Relaxed structures from a DFT study of Zn on Al's site near the interface of amorphous Al2O3 on amorphous InGa3Zn2O8

They can include metastable forms and reference structures, such as a clean host or a free molecule. Learned potentials proposed many of the starting structures, and made any amorphous part.

A periodic cell (Al103Ga60In20O316Zn41, charge +1), relaxed in HSE06:
540
Lattice="11 11 0 -11 11 0 0 0 25.3497" pbc="T T T"
O 8.018 9.535 0.117
Ga -2.642 3.943 0.249
O -3.118 9.375 0.217
O 0.312 9.948 0.244
Ga -2.616 15.031 0.17
In 2.523 14.881 0.316
O 0.373 20.977 0.311
In 2.503 3.877 0.397
O 5.396 7.115 0.528
Zn 7.292 11.279 0.505
Zn 3.617 11.705 0.639
O -5.377 7.174 0.678
Zn -3.456 11.325 0.701
Zn -7.366 11.703 0.701
Ga -1.389 9.123 0.906
Ga -5.542 16.194 0.922
Ga 3.465 7.327 0.963
Ga 5.551 16.245 0.967
Ga 3.488 18.316 0.989
Ga -1.354 20.201 0.954
O -2.048 5.529 1.09
O 1.547 7.743 1.129
O 3.699 16.435 1.091
O -2.016 16.562 1.093
O 3.603 5.434 1.182
In -0.002 6.223 1.221
O -5.24 14.183 1.179
O 5.795 14.2 1.221
O 1.587 18.766 1.234
In 0.031 17.258 1.295
O -2.064 13.929 1.547
O -2.02 2.906 1.642
O 2.997 13.33 1.634
Zn -0.11 13.98 1.554
Zn -0.085 2.928 1.714
O 3.32 10.147 1.704
O 0.319 12.088 1.663
O -8.006 13.315 1.686
O 0.375 1.064 1.783
Zn 1.473 9.732 1.849
O -7.661 10.155 1.781
Zn -9.497 9.7 1.938
O -1.996 10.574 2.125
O 9.048 10.536 2.236
O -4.707 11.371 2.193
O 6.281 11.372 2.166
O 0.733 4.536 2.348
O -1.099 7.83 2.307
O 0.676 15.52 2.383
O -1.105 18.848 2.362
Ga -4.945 13.12 2.608
Ga 6.069 13.103 2.632
Zn -2.667 6.433 2.743
O 3.939 7.85 2.741
O -5.034 16.538 2.734
Zn -2.666 17.482 2.727
O -4.992 5.523 2.791
O -7.019 7.81 2.754
O 7.188 8.051 2.864
O -3.73 8.021 3.065
Ga -0.677 11.448 3.08
Ga 10.34 11.413 3.174
Zn -2.34 14.737 3.236
Zn -2.334 3.694 3.325
Ga -5.349 7.299 3.349
Ga 5.613 7.303 3.307
Ga 3.888 9.907 3.422
In 7.326 10.029 3.421
Ga 2.839 13.054 3.422
Ga -7.099 9.924 3.488
O 0.399 9.891 3.549
In -3.684 10.024 3.458
Ga -8.158 13.042 3.464
O 0.438 20.873 3.631
O 0.955 6.781 3.882
Ga -0.276 8.137 3.945
O -3.697 13.473 3.915
O -6.33 13.572 3.855
O 4.665 13.558 3.855
Zn -6.233 15.605 3.883
Zn 4.776 15.595 3.906
O 0.963 17.762 3.906
O 7.286 13.443 3.965
Ga -0.263 19.127 3.984
Ga 1.278 4.869 4.077
O 2.879 11.38 4.083
Ga 1.265 15.845 4.086
O -8.081 11.396 4.182
O -0.981 1.841 4.335
O -2.315 5.282 4.308
Zn 2.804 7.184 4.27
O -0.982 12.846 4.272
O -2.344 16.302 4.269
Zn 2.819 18.164 4.266
O -5.532 9.767 4.409
O 5.457 9.787 4.363
O 1.787 3.008 4.567
O 1.787 13.982 4.564
O 3.118 5.271 4.673
O 3.114 16.243 4.669
O -7.995 8.931 5.01
O 2.996 8.951 4.997
O -2.395 10.692 4.963
O 8.584 10.675 4.989
O 5.225 7.251 5.139
Zn 1.628 10.364 5.093
O -5.799 7.225 5.169
Zn -9.341 10.357 5.152
Ga -2.688 12.542 5.189
Ga 8.311 12.518 5.24
O -0.949 8.067 5.625
Ga -5.528 13.487 5.566
Ga 5.478 13.471 5.568
O -5.102 15.289 5.599
O 5.9 15.276 5.622
O -0.967 19.039 5.644
O 0.528 4.734 5.813
O 0.526 15.712 5.823
Zn -0.314 2.957 5.888
Ga 4.654 8.877 5.939
Zn -0.301 13.926 5.853
Ga -6.35 8.847 5.975
O -4.353 12.203 6.122
In -3.208 5.014 6.211
O 6.649 12.2 6.164
In -3.204 16.012 6.178
Zn 4.797 5.895 6.394
Zn 4.795 16.871 6.419
O -2.255 2.89 6.506
In 2.438 3.885 6.517
O -2.247 13.884 6.476
In 2.439 14.875 6.516
Zn -0.255 6.367 6.579
Zn -0.25 17.352 6.591
In -1.899 9.589 6.701
In 9.095 9.569 6.708
O 0.631 10.316 6.694
O -6.957 13.46 6.744
O 4.04 13.45 6.74
O 0.623 21.314 6.722
O -6.459 10.445 6.991
O 4.55 10.456 6.979
O -3.914 9.189 7.243
O 7.08 9.177 7.246
Ga -4.691 10.84 7.358
Ga 6.316 10.831 7.391
O 0.951 13.492 7.445
O 0.953 2.51 7.455
O -1.82 5.763 7.462
O 1.306 7.085 7.51
O -1.827 16.744 7.452
O 1.319 18.081 7.493
O -4.699 17.012 7.646
O 3.628 5.107 7.724
O -4.695 6.017 7.664
O 4.227 8.051 7.742
Zn 1.518 11.637 7.75
O 3.62 16.096 7.739
O -6.768 8.046 7.772
Ga 0.861 8.787 7.792
Zn -9.502 11.646 7.771
Ga 0.867 19.776 7.803
O -2.142 11.281 8.072
O 8.845 11.27 8.08
Ga -6.564 12.919 8.449
Ga 4.437 12.922 8.448
O -0.887 8.909 8.494
In -2.973 13.224 8.451
In 8.022 13.229 8.472
O -0.89 19.863 8.464
Ga 3.866 9.779 8.639
Zn 2.881 6.723 8.69
Ga -7.133 9.779 8.661
O -4.884 12.16 8.703
O 6.113 12.165 8.722
Zn 2.878 17.715 8.693
In -4.823 7.828 8.792
In 6.163 7.818 8.773
O 2.06 9.495 8.944
O -7.861 11.736 8.886
O 3.142 11.735 8.884
Ga -5.574 15.833 8.923
Ga 5.445 15.837 8.95
O -8.942 9.489 8.962
O -3.88 4 9.08
O -3.898 14.985 9.062
Ga 0.361 2.756 9.23
Zn -2.219 5.146 9.227
Ga 0.354 13.738 9.218
Zn -2.238 16.12 9.21
O -1.365 3.222 9.52
O -1.371 14.21 9.519
O 5.461 9.689 9.635
O 0.256 0.881 9.697
O -5.54 9.686 9.655
O 0.255 11.875 9.702
O -6.526 14.298 9.652
O 4.483 14.302 9.651
O 1.611 3.958 9.849
Ga -1.403 10.93 9.772
Ga 9.59 10.951 9.776
O 1.604 14.947 9.838
O 4.841 6.299 9.947
Ga -1.492 7.925 9.928
Ga -1.517 18.895 9.883
O -6.136 6.299 9.971
O -3.207 7.313 9.974
O -3.231 18.291 9.963
O -0.91 6.252 10.348
O -0.934 17.229 10.335
Zn -9.071 11.046 10.371
Zn 1.92 11.039 10.361
Zn -4.721 11.236 10.573
Zn 6.281 11.235 10.57
O -2.789 11.983 10.568
O 8.212 12.004 10.568
O 2.131 17.907 10.639
O 2.158 6.913 10.678
Ga 3.075 3.337 10.836
Ga 3.081 14.35 10.829
O -1.2 9.481 11.007
O -1.225 20.465 10.954
In 0.738 16.407 11.142
In 0.751 5.425 11.179
O -8.033 9.816 11.387
O 2.952 9.815 11.388
O 2.44 12.769 11.545
In -1.876 2.6 11.648
O -8.562 12.752 11.556
Zn -3.172 6.32 11.75
Ga 4.385 6.365 11.742
In -1.886 13.564 11.661
Zn -3.195 17.285 11.729
Ga 4.43 17.361 11.768
Ga 2.191 8.291 11.945
Ga 2.206 19.277 11.901
O -0.041 3.56 11.977
O 3.543 4.657 12.05
O -0.032 14.5 11.979
O 3.56 15.659 12.049
O -5.684 12.013 12.092
O 5.317 12.021 12.075
O -2.802 4.457 12.155
O -2.774 15.444 12.175
O -4.933 6.915 12.417
O 6.041 6.882 12.402
Zn 3.664 11.18 12.542
Zn -7.329 11.149 12.582
O -0.707 1.125 12.823
Ga 1.083 1.536 12.844
Ga 1.07 12.58 12.827
Ga -1.163 20.055 12.776
Ga -1.152 9.103 12.863
O -0.707 12.098 12.865
O -2.529 18.82 12.942
O 3.486 7.454 13.008
O -2.509 7.849 12.972
O 0.622 8.316 13.032
O 3.483 18.447 12.997
O 0.618 19.293 12.969
O 0.609 5.636 13.305
O 0.629 16.605 13.251
Ga -4.809 12.846 13.436
Ga 6.178 12.859 13.419
Ga 6.71 8.216 13.519
O 1.965 11.11 13.543
Ga -4.266 8.243 13.552
O -9.052 11.059 13.566
O -2.966 13.108 13.643
O 8.019 13.095 13.618
Al 0.042 4.04 13.695
O -4.995 14.658 13.696
O 5.99 14.664 13.696
Al 0.037 15.032 13.683
Al -3.183 4.083 13.838
O -4.436 10.035 13.812
O 6.556 10.008 13.781
Zn -6.858 15.136 13.772
Zn 4.113 15.138 13.787
Al -3.171 15.069 13.856
O 1.271 2.845 14.088
O 1.277 13.864 14.108
Al 0.724 18.014 14.232
Al 0.688 7.04 14.305
O 9.706 10.021 14.332
O -1.279 10.022 14.455
O -1.466 3.994 14.601
Ga -1.549 11.942 14.61
Ga 9.43 11.951 14.552
O -1.443 15.039 14.635
O -3.492 5.598 14.799
Al -7.261 7.478 14.84
Al 3.733 7.471 14.835
O -3.494 16.577 14.833
O 4.217 5.69 15.038
O 4.216 16.69 15.044
O -5.227 7.604 15.096
O 5.797 7.596 15.105
O -7.666 9.271 15.112
O 3.364 9.287 15.082
O 5.529 12.346 15.13
O -5.475 12.358 15.143
Al -9.023 10.446 15.199
Al 2.013 10.478 15.15
O -0.669 18.25 15.246
O 2.087 6.754 15.288
Al -4.516 10.841 15.346
Al 6.489 10.826 15.306
O 2.086 17.75 15.259
O -0.672 7.273 15.367
O 3.312 3.404 15.492
O 3.312 14.412 15.527
Al -5.107 5.78 15.632
Al -5.114 16.78 15.652
Al -2.198 17.457 15.742
Al -2.245 6.497 15.77
Al -1.046 19.969 15.759
O -0.47 1.869 15.894
Al 1.439 2.478 15.857
Al 2.558 5.076 15.865
O 8.092 11.328 15.905
O -2.92 11.378 15.929
O -0.437 12.901 15.933
Al 1.473 13.501 15.877
Al 2.571 16.111 15.908
Al -1.036 8.994 15.96
O 0.855 4.246 16.125
O -2.727 8.228 16.096
O 0.705 9.653 16.05
O -8.717 11.936 16.065
O 2.33 11.942 16.077
O -2.669 19.201 16.105
O 0.611 20.639 16.093
Al -6.195 13.688 16.192
Al 4.823 13.686 16.185
O 0.876 15.266 16.189
Al -1.141 3.539 16.391
Al -1.108 14.577 16.437
O -5.268 9.801 16.525
O 5.765 9.79 16.51
O -5.155 15.119 16.518
O 5.859 15.113 16.488
Al -4.408 8.214 16.734
Al 6.645 8.215 16.728
Al -6.933 9.35 16.744
Al 4.097 9.351 16.696
O -1.969 5.148 16.927
O -6.895 7.637 17.004
O 4.075 7.641 16.992
O 8.148 13.823 16.967
O -2.832 13.881 16.989
O -1.948 16.188 16.978
O -4.247 6.37 17.166
O -4.269 17.385 17.203
Al -3.621 4.378 17.365
Al -3.623 15.42 17.384
Al -2.949 12.215 17.494
Al 8.072 12.157 17.48
O 2.688 5.262 17.604
O -8.113 10.165 17.641
O 2.716 16.308 17.641
O 2.983 10.169 17.678
O -6.649 12.92 17.674
O 4.429 12.929 17.691
O 1.592 2.505 17.811
Al 1.204 9.62 17.775
O 1.64 13.51 17.835
Al 1.131 20.58 17.848
Al -8.28 11.992 17.941
Al 2.797 12.008 17.935
Al 2.881 6.941 18.066
O -0.736 9.116 18.098
O -0.637 3.44 18.222
Al 1.215 4.31 18.203
O 1.466 7.953 18.231
Al 2.971 17.972 18.173
O -4.386 11.614 18.323
O -0.616 14.46 18.278
Al 1.27 15.341 18.254
O 1.494 18.91 18.263
O 6.651 11.557 18.361
O -0.662 20.089 18.364
O 0.197 5.733 18.541
O -4.093 8.533 18.458
O 6.937 8.553 18.455
O -1.545 11.811 18.497
Al -0.017 1.782 18.586
O -10.043 11.2 18.628
O 0.992 11.187 18.614
O 9.41 11.761 18.568
Al 0.023 12.797 18.564
O 0.215 16.712 18.698
Al -1.453 5.061 18.924
Al -3.668 6.837 18.911
Al -0.182 7.428 18.933
Al -3.653 17.853 18.946
O -1.926 6.868 19.039
Al -1.438 16.06 19.035
O -3.395 4.769 19.075
O -3.468 15.816 19.113
O -1.921 17.846 19.14
Al -0.147 18.426 19.052
Al -5.808 12.526 19.211
Al 5.275 12.523 19.241
Al -1.466 10.237 19.338
Al -4.55 10.06 19.379
Al 6.52 10.053 19.423
Al 9.54 10.207 19.482
O -6.2 9.344 19.64
O 3.511 6.729 19.698
O -7.532 11.885 19.686
O 3.576 11.862 19.673
O 3.624 17.785 19.779
O 4.932 9.296 19.855
O 1.901 4.218 20.012
O 2.022 15.228 20.019
O -4.914 6.43 20.099
O -4.976 13.902 20.116
O 6.132 13.887 20.121
O 6.103 6.556 20.216
O -2.958 10.056 20.212
O 0.521 1.888 20.288
O 0.565 12.873 20.283
O 8.033 9.849 20.363
Al 4.771 7.68 20.547
Al 1.04 11.119 20.487
Al -9.94 11.156 20.51
Al -4.796 15.705 20.519
Al 6.276 15.692 20.509
Al -5.988 7.821 20.63
O -8.87 9.711 20.587
O 2.167 9.697 20.574
O -5.191 11.445 20.609
O -1.134 4.763 20.654
Al 2.958 5.421 20.743
O 0.239 7.483 20.665
Al -7.181 10.399 20.695
Al 3.817 10.407 20.699
O 5.943 11.452 20.679
O -0.495 10.296 20.777
O -1.194 15.74 20.801
Al 3.09 16.456 20.78
O 0.262 18.476 20.775
O -0.523 21.427 20.916
Al 1.375 3.032 21.234
Al 1.439 14.043 21.197
O 4.429 4.606 21.312
Al 6.838 12.832 21.433
O 4.512 15.528 21.355
Al 0.117 5.821 21.512
Al 1.763 8.123 21.53
Al -4.392 12.797 21.454
O -4.659 8.564 21.602
Al 0.233 16.787 21.588
Al 1.824 19.143 21.575
O 1.878 6.229 21.873
O 3.651 8.159 21.86
O -7.302 8.285 21.87
Al -3.307 9.544 21.874
O -2.688 13.239 21.931
O 8.441 13.463 21.933
O 2.001 17.261 21.887
O -3.727 4.868 22.049
O -3.755 15.799 22.005
Al -2.009 4.276 22.133
Al 7.905 9.738 22.122
Al -2.162 14.99 22.081
O 2.791 13.414 22.193
O -8.221 13.508 22.246
O 6.329 8.882 22.273
O 1.083 11.341 22.278
O -9.824 11.43 22.29
O 0.47 3.985 22.38
O 3.957 10.967 22.435
O 0.631 15.024 22.357
O -6.981 10.951 22.476
Al -0.309 10.15 22.596
Al 4.257 14.297 22.595
Al -6.77 14.437 22.644
O -1.82 9.028 22.709
Al -0.187 21.247 22.703
O -1.136 5.986 22.804
O -3.818 11.053 22.846
O 7.396 11.302 22.839
O 5.683 13.21 22.783
O -5.299 13.469 22.823
O -1.664 20.084 22.855
O 0.892 8.795 23.021
Al 2.531 11.838 23.015
Al -8.371 11.885 23.055
O -0.661 17.051 23.075
O 0.984 19.87 23.093
O 5.165 6.411 23.212
Al 5.541 11.224 23.23
Al -4.369 5.785 23.432
O -5.936 6.4 23.353
Al -4.28 16.767 23.414
Al -6.698 7.929 23.465
Al 4.322 7.869 23.453
O 5.667 9.252 23.524
Al -5.538 10.798 23.523
Al -2.515 12.276 23.45
Al 8.718 12.657 23.532
Al -1.673 7.46 23.562
Al -1.492 18.46 23.628
O -0.983 11.467 23.849
O -1.718 14.832 23.848
O -1.656 3.653 23.948
O 10.134 11.616 23.926
O -3.148 17.985 23.914
O -3.347 7.11 24.03
Al 0.037 15.297 23.97
Al 0.106 4.008 24.068
O -5.526 9.145 24.143
O 4.166 14.423 24.353
O -6.876 14.544 24.402
O 3.034 8.124 24.607
O -7.995 8.027 24.653
O -8.791 11.653 24.709
O 2.157 11.676 24.682
Al -5.221 13.604 24.748
O -4.319 4.588 24.813
Al 1.155 8.43 24.769
O -3.421 12.889 24.83
Al 5.797 13.632 24.817
O -4.32 15.59 24.81
Al 1.197 19.434 24.835
O 5.277 11.816 24.893
O -5.825 11.879 24.88
O 7.583 13.028 24.869
O 0.973 5.216 24.976
O -0.645 7.742 24.977
O 0.508 13.748 24.973
O 0.624 2.68 25.119
Al -4.33 8.204 25.062
O 1.044 16.244 25.069
O -0.578 18.794 25.102
Zn 6.868 8.077 25.241
Al 0.429 11.868 25.168
Al 0.514 0.824 25.278
